Simulation summary

Formula	Space group	System	Method	Result	measured
antifluorite magnesium germanide	-	-	DFT-LDA	computed E_g (direct) 0.807 eV	smallest direct gap 1.64 eV
(11-20)-oriented Ge3C surface	R3m	3.7 Å film	r2SCAN meta-GGA	CBM depth below vacuum 4.2 eV	-
Ni6As2P	P-6	-	PW91	mean atomic volume 12 Å3/atom	-
willemite-II silicon nitride	I-43d	-	DFT (PBEsol)	unit-cell parameter a 6.457 Å; theoretical density 3.462 g cm⁻³; mean NN distance 1.748 Å; mean nearest-neighbour (NN) distance of silicon for a coordination number of 4 1.748 Å	Si3N4 (hexagonal): density 3180 kg/m³
cubic BaF2	Fm-3m	(111) surface, 10.9 Å film	HSE06 hybrid DFT	CBM depth below vacuum 1.0 eV	-
(110)-oriented RuNiAl2 surface	P4/mmm	4.2 Å film	DFT (PBEsol)	mean NN distance 2.467 Å; distance between the top and bottom atomic planes of the slab 2.135 Å; minimum interatomic distance 2.445 Å	-
(11-20)-oriented SrMg2CO surface	P3m1	3.7 Å film	DFT (PBEsol)	surface formation energy 0.9 J/m²	-
ScGe2NbO8	I-4m2	-	DFT-LDA	mean atomic volume 11 Å3/atom	-